First-principles data

Crystal & System & Functional & Remark & Result \\
\hline
bare NiSi(010), in the setting Pnma, whose b is the shortest axis & reaction Hf(NMe2)4 → C8H23HfN4* + H* (by C-H scission; Hf(NMe2)4 = tetrakis(dimethylamido)hafnium) at a full inhibitor layer of butanethiol (bound by BuSH → C4H9S* + H*; 4.4 per nm²), less one molecule per cell,, 1.13 nm² cell & r²SCAN+rVV10 & not checked against measurements; crowded by its periodic images; the inhibitors move aside, over an unknown barrier; the reference layer relaxed to a lower form; the slab has a lower form & activation barrier (from the adsorbed state) 1.89 eV \\
OH-terminated amorphous TiO$_2$ (4.1 OH nm⁻²) & reaction Ru(acac)2(CO)2 → Ru(acac)(CO)2* + acac* (Ru(acac)2(CO)2 = bis(acetylacetonato)dicarbonylruthenium), supercell area of 1.46 nm² & ωB97M-V//r²SCAN+rVV10 & r2SCAN+rVV10 missed its lab check on barriers; a lower, reacted state exists; one patch of a glass that a learned potential made; the saddle may be that of another motion & activation barrier (from the adsorbed state) 0.59 eV \\
bare Ru(0001) surface & reaction MoO2(acac)2 → MoO(acac)2* + O* (MoO2(acac)2 = bis(acetylacetonato)dioxomolybdenum), supercell area of 1.57 nm² & r²SCAN+rVV10 & this method missed its lab check on barriers; a bond of the adsorbed molecule is much longer than in the gas; an unconfirmed saddle & activation barrier (from the adsorbed state) 0.20 eV \\
aminated m-HfO$_2$(001) with 3.8 bridging NH$_2$/nm² and 3.8 bridging OH/nm² & reaction O-H* + MoOCl4 → O-MoOCl3* + HCl, supercell area of 1.06 nm² & optB88-vdW//r²SCAN+rVV10 & r2SCAN+rVV10 missed its lab check on barriers; a higher saddle may lie on the way; an unconfirmed saddle; the slab has a lower form & activation barrier (from the adsorbed state) 0.18 eV; transition-state energy (relative to the separated reactants) -0.97 eV \\
bare TiN(100) slab & reaction Hf(MeCp)2Me2 → Hf(MeCp)2Me* + Me* (Hf(MeCp)2Me2 = dimethylbis(methylcyclopentadienyl)hafnium), supercell area of 1.78 nm² & RPBE//r²SCAN+rVV10 & r2SCAN+rVV10 missed its lab check on barriers; from a constrained structure, not a true saddle; its electronic state is in doubt & activation barrier (from the adsorbed state) 1.62 eV; transition-state energy (relative to the separated reactants) 2.21 eV \\
amorphous MoO$_3$ with 4.1 OH/nm² (model of the native oxide on Mo) & reaction C2H5O* + H2O → EtOH + OH* at a full inhibitor layer of ethanol (bound by EtOH + OH* → C2H5O* + H2O; 3.4 per nm²), supercell area of 1.46 nm² & HSE06-D3(BJ)//r²SCAN+rVV10 & r2SCAN+rVV10 missed its lab check on layers' densities and losses; one patch of a glass that a learned potential made & activation barrier (from the adsorbed state) 0.33 eV; transition-state energy (relative to the separated reactants) 0.27 eV; reaction energy (from the separated reactants to the separated products) 0.26 eV \\
α-cristobalite SiO2(101) with 4.9 Si-H per nm² & reaction Ru(PhEt)(Et-chd) → Ru(PhEt)* + Et-chd (with further changes of bonds; Ru(PhEt)(Et-chd) = (1-ethyl-1,4-cyclohexadiene)(ethylbenzene)ruthenium), 1.63 nm² cell & HSE06-D3(BJ)//r²SCAN+rVV10 & r2SCAN+rVV10 missed its lab check on barriers; a lower path may exist; from a constrained structure, not a true saddle & activation barrier (from the adsorbed state) 1.48 eV; transition-state energy (relative to the separated reactants) 0.65 eV \\
hydroxylated monoclinic ZrO2(-111), with 4.5 bridging OH per nm², carrying the product of Ru(dmbd)(CO)3 → Ru(dmbd)(CO)2* + CO & reaction Ru(dmbd)(CO)2* + H2 → Ru(dmbd)(CO)2(H2) (which leaves the surface), supercell area of 1.33 nm² & rev-vdW-DF2//r²SCAN+rVV10 & not checked against measurements & activation barrier (from the adsorbed state) 0.71 eV; transition-state energy (relative to the separated reactants) 0.54 eV; reaction energy (from the separated reactants to the adsorbed products) 0.07 eV; reaction energy (from the separated reactants to the separated products) 0.60 eV; desorption energy of the gaseous product 0.53 eV \\
β-Si$_3$N$_4$(0001) with 6.0 OH/nm² and 6.0 NH/nm² & reaction N-H* + Ru(C6H6)(chd) → N-Ru(C6H6)(chd·H)* (Ru(C6H6)(chd) = (benzene)(1,3-cyclohexadiene)ruthenium), supercell area of 1.50 nm² & ωB97M-V//r²SCAN+rVV10 & r2SCAN+rVV10 missed its lab check on barriers; a higher saddle may lie on the way; a lower path may exist; a spin crossing wasn't calculated; other bonds change too; the saddle may be that of another motion; the slab has a lower form & activation barrier (from the adsorbed state) 2.94 eV; transition-state energy (relative to the separated reactants) 2.06 eV \\
bare amorphous Al$_2$O$_3$ surface & reaction Ru(dmbd)(CO)3 → Ru(dmbd)(CO)2* + CO (Ru(dmbd)(CO)3 = tricarbonyl(2,3-dimethylbutadiene)ruthenium), supercell area of 1.11 nm² & r²SCAN+rVV10 & this method missed its lab check on barriers; one patch of a glass that a learned potential made & activation barrier (from the adsorbed state) 1.18 eV; transition-state energy (relative to the separated reactants) -0.06 eV \\
Cu2O(100) with 5.6 bridging OH per nm² (a model of copper's native oxide), carrying the product of Ru(C6H6)(chd) → C12H13Ru* + H* (by C-H scission, and then H2O leaves to the gas, taking the surface's OH with it) & reaction Ru(chd)(C6H5)* + H2 → Ru(C6H5)(H2)* + chd (with the co-reactant's H-H bond parted), supercell area of 1.43 nm² & optB88-vdW//r²SCAN+rVV10 & not checked against measurements; a higher saddle may lie on the way; a lower path may exist; an unconfirmed saddle; the precursor's own reaction is doubtful; the saddle may be that of another motion & activation barrier (from the adsorbed state) 1.18 eV; transition-state energy (relative to the separated reactants) 1.06 eV \\
clean c-TaN(100), distorted & reaction Hf(NEtMe)4 → C12H31HfN4* + H* (by C-H scission, with the H going to the surface's N; Hf(NEtMe)4 = tetrakis(ethylmethylamido)hafnium), supercell area of 1.54 nm² & r²SCAN+rVV10 & this method missed its lab check on barriers; a structure isn't fully relaxed; the ideal slab's distortion is peculiar to this cell & activation barrier (from the adsorbed state) 1.01 eV; transition-state energy (relative to the separated reactants) -2.86 eV \\